DFT results

At the PET-OMat-S (machine-learned potential) level, Sc3AlN4 (Pm-3m) (+4.5% biaxial strain in the (001) plane) shows a strain energy of 49.20 meV atom⁻¹ and an average in-plane normal stress (+ tensile, − compressive) of 14.48 GPa.